Calculated properties

* Ba8S3Sb2Te2 (C2/m): r2SCAN+rVV10 density 4.61 g/cm³, energy above competing phases 187 meV/atom, cohesive energy 4.32 eV/atom, states at Fermi level 0.40 per eV per atom
* K2Mo9N12 (P-31m): r2SCAN density 6.91 g/cm³, cohesive energy 5.29 eV/atom, states at Fermi level 0.191 per eV per atom
* Co2GeHf (Pnma): r2SCAN density 10.88 g/cm³, energy above competing phases 141 meV/atom, cohesive energy 5.26 eV/atom, states at Fermi level 0.34 per eV per atom
* Ir3La (R-3m): r2SCAN density 16.02 g/cm³, energy above competing phases 4 meV/atom, cohesive energy 6.91 eV/atom, states at Fermi level 0.81 per eV per atom
* Cs2Ba4Sc20Hf2Ge6N17 (I4/mmm): PBEsol density 5.19 g/cm³, energy above competing phases 99 meV/atom, states at Fermi level 0.17 per eV per atom
* ClN47W24 (P1): r2SCAN density 5.79 g/cm³, energy above competing phases 196 meV/atom, cohesive energy 6.09 eV/atom
* pentavanadium octasulfide (C2/m): r2SCAN density 3.41 g/cm³, energy above competing phases 34 meV/atom, cohesive energy 4.78 eV/atom, states at Fermi level 0.24 per eV per atom [lab value: density = 3.9 g/cm³ (single crystal, F2/m setting, measured density)]
* Ba4BiCaGa2 (I4/mcm): r2SCAN density 4.88 g/cm³, energy above competing phases 19 meV/atom, cohesive energy 2.90 eV/atom, states at Fermi level 0.38 per eV per atom
* cubic rubidium cadmium fluoride: r2SCAN density 4.92 g/cm³, energy above competing phases -13 meV/atom, cohesive energy 3.60 eV/atom [lab value: density = 4.971 g/cm³ (perovskite (cubic), 298 K, X-ray)]
* AgCsKNbS4 (C2/c): r2SCAN density 3.41 g/cm³, energy above competing phases -2 meV/atom, cohesive energy 4.03 eV/atom
* Br5Ca4P (P21/m): r2SCAN+rVV10 density 3.24 g/cm³, energy above competing phases 37 meV/atom, cohesive energy 4.07 eV/atom
* V6WSe10S4 (R3): r2SCAN+rVV10 density 5.64 g/cm³, energy above competing phases 42 meV/atom, cohesive energy 4.54 eV/atom, states at Fermi level 0.13 per eV per atom